crystal  case  theory  remark  fluorine binding energy (> 0 if bound) relative to the interstitial 4.9 Å within GaN, E_F at the CBM of GaN [eV]
nitrogen dangling bond with three Ga neighbours plus an added F atom, near the interface of SiO2 grown on the polar faces of GaN  1.1 Å inside GaN from interface 2, SiO2/GaN on the (000-1) N face  DFT-r2SCAN  one site in one model; the site was built around H, so may be tight; a lower structure may be missing; the passivant doesn't stay bonded at the defect; the defect moves or rebonds away from this site; not checked against measurements  0.24